Compound	Symmetry	System	experimental value	Theory	Remark	Result
Hg4ZnSe4Te	Imm2	+2% biaxial strain in the (001) plane	-	PBEsol	-	volume per atom 29 Å³/atom
Fe8Co3Pt2Ni3	Amm2	+1.6% (100) biaxial strain	-	PBEsol	-	magnetic moment 1.8 Bohr magnetons per atom
ordered Ta0.2Nb0.8W	P4/mmm	-	-	PBEsol	-	calculated bandgap energy 0.0 eV
Mn4CoPd15	P4/mmm	same cell size and shape as Mn4CoNi15	-	r2SCAN	-	density of states N(E) averaged over approximately E_F ± 0.4 eV 0.700 states/eV per atom; spin polarization around the Fermi energy 4.98 %; highest spin magnetic moment among all atomic sites 3.667 Bohr magnetons
CoPt2Cu5	I4/mmm	-	-	EAM (force field)	-	volume per atom 12 Å³/atom
SrZn5Se6	C2/m	-	-	PET-OMat-S (machine-learned potential)	without LO-TO splitting	highest Γ-point phonon frequency 224 cm^-1
C5H8O3	C2/c	-	-	HSE06+D3	-	calculated minimum direct energy gap 8.110 eV; harmonic mean of the directional hole effective masses 2.907 m₀
alpha-PbO2-type tin dioxide	-	-1.5% (100) biaxial strain	unstrained SnO2 (tetragonal, P42/mnm): refractive index 1.997 (293 K)	r2SCAN	-	onset energy of strong light absorption (abs. coeff. 10/μm) 4.224 eV; spectral reflectance at 589 nm 12.19 %; real refractive index (589 nm) 2.073; k (589 nm) 0.002; real refractive index (193 nm) 2.250; k (193 nm) 0.524
NaInTiF6	P312	-	-	r2SCAN	-	volume per atom 17 Å³/atom
Co3Pt2Si5	P4/mmm	-	-	LDA	doubtful: it includes the strain energy of another functional's geometry	ΔH_f -0.4 eV per atom
ordered NbW0.5Mo0.5	P4/mmm	-	-	PBEsol	-	density of states N(E) averaged over approximately E_F ± 0.2 eV 0.590 states/eV per atom; average Fermi velocity 7.491 10⁵ m/s; VRH shear modulus G 87.09 GPa; Young's modulus (Voigt–Reuss–Hill average) 233.4 GPa; C11 411.1 GPa; C12 159.8 GPa
Ca2Cu3PdGe2P2	C2	-	-	r2SCAN	-	lattice parameter along the a axis 5.740 Å; length of lattice vector b 10.09 Å; c-axis lattice parameter 5.751 Å; mass density 5.828 g/cm^3; mean distance to the closest neighbouring atom 2.523 Å; conventional unit cell angle β 90.45 deg